When C at an interstitial site in divanadium nitride (V2N) (space group P-31m, no. 162) (in 1 bar CH4 + 1 bar H2, provided no compound precipitates) is calculated with r2SCAN (remark: not checked against measurements; the lowest interstitial has a host atom off its site, which may take a high barrier to reach; in the undisturbed crystal it would dissolve less, bind to vacancies more strongly and perhaps move faster), the common logarithm of the equilibrium C-to-host atom ratio in solid solution at 100 °C is -6.7.